1. ordered Si0.5Sn0.5 (P-6m2, #187), -2% (0001) biaxial strain: PET-OMAD-S (machine-learned potential) average lattice thermal conductivity at 300 K 25.95 W/(m K), phonon thermal conductivity κph in the plane normal to c at 300 K 29.03 W/(m K), c-axis lattice thermal conductivity at 300 K 19.79 W/(m K), average lattice thermal conductivity of the isotopically pure crystal at 300 K 28.80 W/(m K)